compound  space group  case  theory  remark  result
CdSe  P63mc  slip by 1/3[-12-10] on (10-10), between atomic planes 1.25 Å apart, between its closer planes  HSE06 on r²SCAN geometries  not checked against measurements  unstable stacking fault energy γ_usf with relaxation only normal to the slip plane 844 mJ/m²
4H-SiC (space group P6₃mc) with 1.56% of the Si atoms replaced by Sn (7.6×10²⁰ cm⁻³)  -  periodic supercell, dopant charge state q = 0, h site next to 4 C, undoped r2SCAN cell parameters, site point group 3m, SOC not included  TASK on r²SCAN geometries  not checked against measurements; another form is close in energy, and other methods may prefer it  dopant scattering strength for electrons 0.00 eV from the band edge at scattering vector 1.18 Å⁻¹, as rms matrix element times cell volume 10 eV Å³
hydroxylated monoclinic HfO₂(-111) with 2.3×10¹⁴ cm⁻² terminal and 2.3×10¹⁴ cm⁻² bridging OH groups  -  reaction OH* + MeSO3H → O3SMe* + H2O (surface group's replacement), 1.31 nm² surface cell  r²SCAN+rVV10  a more strongly bound state lies off this path  zero-point vibrational energy (ZPVE) correction to the adsorption energy of the reactant before it reacts 0.03 eV
H at an asymmetric GB (misorientation angle 70°, planes (10 -6 -4 1)/(8 -6 -2 -9)) in Ru (hcp)  -  lowest-energy solute arrangement identified, 7.94 per nm²  LAK + Landauer transport  the same calculation in r2SCAN missed its lab check on pure metals' clean boundaries; the solute changed the boundary's structure; a lower structure may exist  solute-induced increase in specific grain boundary resistance 0.093 fΩ m²; specific resistance 0.858 fΩ m²; 1 − T̄ for electrons incident from the (10 -6 -4 1) grain (T̄ = mean transmission probability) 54.8 %; 1 − T̄ for electrons incident from the (8 -6 -2 -9) grain (T̄ = mean transmission probability) 60.2 %; area-normalised Landauer conductance, G/A 0.6708 ×10¹⁵ S/m²